triclinic ZnGa2SSe3 (P1, No. 1); HSE06; E_f: -0.8 eV per atom
Zn2SnSiAs4 (I-42m); LDA (remark: doubtful: it includes the strain energy of another functional's geometry); E_f: -0.1 eV per atom
MoRuIrO6 (P-3m1), P-3m1 order with 0% unlike pairs; PBEsol; E_f: -1.1 eV per atom
cubic LaHg2Al (Fm-3m, No. 225); PBEsol; E_f: -0.4 eV per atom
monoclinic NbMoSe4 (Pm, No. 6); HSE06+D3(BJ); E_f: -0.9 eV per atom
cubic Ir7Ge (Fm-3m, No. 225); SCAN+rVV10 (remark: doubtful: it includes the strain energy of another functional's geometry); E_f: 0.0 eV per atom
rhombohedral Sc6TeO12 (R-3, No. 148); MS2 (remark: doubtful: it includes the strain energy of another functional's geometry); E_f: -3.3 eV per atom
trigonal Ta2MoSi2C5 (P3m1, No. 156), P3m1 ordering, 21% unlike pairs; HSE06 (remark: doubtful: it includes the strain energy of another functional's geometry); E_f: 0.1 eV per atom
tetragonal Nb4ZrC4 (I4/m, No. 87); r2SCAN-L (remark: doubtful: it includes the strain energy of another functional's geometry); E_f: -0.7 eV per atom
Al4As3Sb (I-42m); PBEsol; E_f: -0.3 eV per atom
rhombohedral KInCl3 (R3, No. 146); HSE06; E_f: -1.5 eV per atom
monoclinic AuAg2Te2 (C2/m, No. 12); LDA (remark: doubtful: it includes the strain energy of another functional's geometry); E_f: 0.1 eV per atom
La2Pd3CuIn4 (P-4m2); PBEsol; E_f: -0.6 eV per atom
tetragonal In3PBi2 (P4/mmm, No. 123); PET-MAD-S 1.6 (machine-learned potential); E_f: 0.1 eV per atom
ScInN2 (Cm); LAK; E_f: -1.0 eV per atom